First-principles data

Crystal  Symmetry  Theory  Heat of formation [eV/atom]
ThHf<sub>3</sub>Zr<sub>4</sub>O<sub>16</sub>  I-4m2  hybrid DFT (HSE06)  -3.60
LaBiTe<sub>5</sub>  Cmcm  r2SCAN+D4  -0.70
Nd<sub>4</sub>TaN<sub>5</sub>  C2/m  DFT (r2SCAN)  -1.49
Sb<sub>2</sub>As<sub>4</sub>Te<sub>3</sub>  P-3m1  r2SCAN+D4  0.04
BeIn6As4Se4  P-42m  r2SCAN+rVV10  -0.53
Rb<sub>3</sub>KLi<sub>2</sub>Y<sub>2</sub>(O<sub>2</sub>)F<sub>10</sub>  C2/c  r2SCAN+rVV10  -3.33
Y<sub>2</sub>Sc<sub>4</sub>SiS<sub>5</sub>  Cmmm  DFT (r2SCAN)  -1.92
Y<sub>3</sub>Ni<sub>2</sub>BeB<sub>6</sub>  Cmmm  DFT (r2SCAN)  -0.56